DFT results

According to r2SCAN meta-GGA, Mn_{Mg} (site 2 of 4) in GaCuMg6 (Amm2) (1 in every 24 substituted) (remark: doubtful: the cells may differ in a second way, such as a distortion that only some of them made, so their differences needn't come from the stated change) has a b lattice parameter of 6.377 Å and a c-axis lattice parameter of 10.13 Å.

According to HSE06 hybrid DFT, the (110) surface of AgIn5 (P4/mmm) (9.2 Å film) (remark: doubtful) has a N(E) within ~0.2 eV of EF of 0.376 states/eV per atom.